CH2C(C)CCH* dissociation to CH2CC* + CHC* over the Ru/Si-terminated CsCl-type RuSi(110) slab was studied in harmonic transition-state theory on optB88-vdW//rev-vdW-DF2 (remark: the same calculation in rev-vdW-DF2 missed its lab check on barriers), where its log10 of the forward rate constant in s⁻¹ at 200 °C equals 0.7, its log10 of the forward rate constant in s⁻¹ at 300 °C equals 3.1, its log10 of the forward rate constant in s⁻¹ at 400 °C equals 4.8 and its 300 °C reverse rate constant per site at unit coverages, log10(k/s⁻¹) equals 2.8. Within PBE0-D3(BJ)//ωB97X-D3(BJ), the gas-phase dissociative electron attachment e⁻ + MoO2(NEtMe) → MoO(NEtMe) + O⁻ (remark: not checked against measurements) is found to have a 0 K thermochemical limit for the reaction of 5.04 eV. N_O in ZnO (M_tot = 2 μ_B at q = +1, M_tot = 1 μ_B at q = 0) was studied in HISS + one-dimensional multiphonon theory with HSE06 coupling (remark: one charge is never the lowest (negative U); from an extrapolated curve; other routes probably dominate; depends on where the coupling is taken; such values missed their lab check badly, and real capture can be far faster), where its direct MPE electron capture cross section at 300 K (initial charge +1) equals 5.1e-19 cm². A surface N atom (bonded to H and Si, and to Si of the adsorbate; donating an H bond to N; level with the adsorbate-free surface's top heavy atom) beside the adsorbed product of the step N-SiH2I* + NH3 → N-SiH2(NH2)* + HI (earlier: SiH2I2 binds at N-H and loses I as HI) on β-Si3N4 (0001) with surface densities of 6.0 nm⁻² for NH2 and 6.0 nm⁻² for NH (adsorbed at a surface density of 0.67 × 10¹⁴ per cm²) was studied in HSE06 ΔSCF on r²SCAN+rVV10 geometries (remark: its lab check passed, but had no case like this; the product may have lower forms), where its N 1s core ionization energy (relative to the vacuum level of the surface with no adsorbate, calibrated using one experimental peak) equals 401.49 eV and its N 1s binding energy shift relative to the substrate peak equals 1.05 eV. Within LC-ωPBE-D3(BJ)/SMD//B3LYP-D4 with no outer waters, the complex formation equilibrium [Ce(H2O)8]³⁺ + C2O4²⁻ ⇄ [Ce(C2O4)(H2O)6]⁺ + 2 H2O in aqueous medium (ligand, in any protonation state: oxalate) (remark: the same calculation in ωB97M-V/SMD missed its lab check; the method's mean absolute error on like measurements is 8.8 log units) is found to have a lg K for complex formation at 25 °C of 14.4. amorphous SiO2 with F (rearranged, 1.4 HF adsorbed per nm²) (A = 1.45 nm² per surface cell) was studied in HSE06//r²SCAN+rVV10 (remark: a rebuilt layer, which a real surface needn't reach; one patch of a glass that a learned potential made), where its HOMO level of the slab's upper half relative to vacuum equals -10.00 eV and its LUMO level of the upper half of the slab relative to vacuum equals -2.22 eV. Within PBE0-D3(BJ)//ωB97X-D3(BJ), cleavage of the BCl2–SiH3 bond in gas-phase B(SiH3)Cl2 (remark: not checked against measurements) is found to have a 0 K bond dissociation energy of 3.54 eV. Within PBE0-D3(BJ), gaseous NbCl5(NH3) is found to have a dipole moment of the molecule, μ of 4.00 D, a HOMO eigenvalue of -8.49 eV, a theoretical HOMO-LUMO separation of 4.61 eV, a zero-point correction of 120.3 kJ/mol, a standard absolute molar entropy, 298 K of 471 J/(mol K) and a harmonic frequency of the mode with the highest IR intensity of 379 cm⁻¹. I atom transfer from adsorbed SiI3 to the Si-terminated C54-TiSi2(111) surface, leaving SiI2* was studied in harmonic transition-state theory on r²SCAN+rVV10//rev-vdW-DF2 (remark: the same calculation in rev-vdW-DF2 missed its lab check on barriers), where its log10 of the forward rate constant in s⁻¹ at 200 °C equals 11.6, its log10 of the forward rate constant in s⁻¹ at 300 °C equals 11.8, its log10 of the forward rate constant in s⁻¹ at 400 °C equals 11.8 and its 300 °C reverse rate constant per site at unit coverages, log10(k/s⁻¹) equals 9.6. gaseous NbOF3 (name: trifluorooxoniobium) was studied in ωB97X-D3(BJ), where its net atomic charge of niobium in the Hirshfeld scheme equals 1.13 e, its net atomic charge of oxygen in the Hirshfeld scheme equals -0.38 e and its q_Hirshfeld per F atom equals -0.25 e. an extra K atom in amorphous Ta36Si14N50 (relaxed from the largest voids, mean over sites) was studied in DFT (r2SCAN) (remark: this method missed its lab check; a learned potential made the glass; the glass settled further at some sites; single hops understate the barrier to diffusion), where its smallest single-jump activation barrier equals 2.34 eV and its dissolution energy at the saddle point of the lowest-barrier hop, relative to bulk K equals 3.56 eV. Within LAK on r²SCAN geometries, a Zn atom (bonded to 4 O at 1.91 to 2.07 Å) in a-InGaZnO4 at a low density of 4.75 g/cm³ (quenched structure 7, no defects) (remark: such values missed their lab check; a learned potential made the glass) is found to have a ⁶⁷Zn quadrupole coupling C_Q (eQV_zz/h) of -21.6 MHz. oxygen vacancy in amorphous In–Ga–Zn–O (In:Ga:Zn = 2:3:1) (mean over samples, EF = Ec, versus ½O2) was studied in HISS (remark: a learned potential made the glass; not checked against measurements), where its E_f + Em (lowest formation energy, long-range migration barrier), q = +2 equals 4.67 eV. Within r²SCAN-D4//ωB97X-D3(BJ), the gas-phase EI fragmentation pathway MoO2Cl2(OH2) + e⁻ → [MoO2Cl2]⁺ + H2O + 2e⁻ (remark: not checked against measurements) is found to have a 0 K thermochemical limit for the reaction of 11.70 eV. Within optB88-vdW//rev-vdW-DF2, BH2N(C(CH3)(NCH3))(CH3)* → BHN(C(CH3)(NCH3))(CH3)* + H* on the Ru(0001) surface (remark: the same calculation in rev-vdW-DF2 missed its lab check) is found to have a barrier height from the adsorbed reactant to the transition state of 0.18 eV and a TS energy vs. gas-phase reactant of -3.09 eV. Within r²SCAN ΔSCF on r²SCAN+rVV10 geometries, an Al atom (in AlCl2; bonded to 2 Cl, and to Si of the surface) of reacted AlMeCl2 (split into AlCl2 (on Si) and CH3 (on Si)) on unpassivated silicon (100) in the p(2×2) tilted-dimer structure (adsorbed at a surface density of 0.85 × 10¹⁴ per cm²) (remark: its lab check passed, but had no case like this; its calibration, in a metal, may not carry over; other products may be lower) is found to have an Al 2p3/2 core ionization energy (relative to the vacuum level of the surface with no adsorbate, calibrated using one experimental peak) of 79.75 eV.